DFT results

crystal  system  method  remark  contact hyperfine parameter for O-17 [MHz]  smallest-magnitude principal value of the ¹⁷O hyperfine tensor [MHz]  principal ¹⁷O hyperfine coupling constant of intermediate magnitude [MHz]  principal value of A(¹⁷O) with the largest magnitude [MHz]
InGaZnO4 with an amorphous structure  O atom (neighbours Ga at 1.85 Å (which has 4 O), Zn at 1.97 Å (4 O), Zn at 1.98 Å (4 O); 6.16 Å from the defect) at an O vacancy holding one H (charge 0; as H on metal; the missing O was bonded to 3 In and 1 Zn; nearest metals In at 2.1 Å, Zn at 2.3 Å, In at 2.5 Å, In at 2.8 Å and Ga at 3.0 Å)  LAK on r2SCAN geometries  not checked against measurements; a learned potential made the glass; this form is never the stable one in HSE06  -69.4  -58.8  -59.1  -90.3